[r2SCAN+rVV10] bare Ru(0001), S atom (bonded to 4 F, and to 2 Ru of the surface) of intact adsorbed SF4, coverage 0.99 per nm² (remark: at best metastable, as a reacted form is lower): minimum S–F bond length = 1.63 Å, max. S-F bond distance = 1.85 Å, adsorbate–substrate bond distance d(S–Ru) = 2.36 Å, height along the surface normal, measured from the adsorbate-free slab's topmost heavy atom = 2.0 Å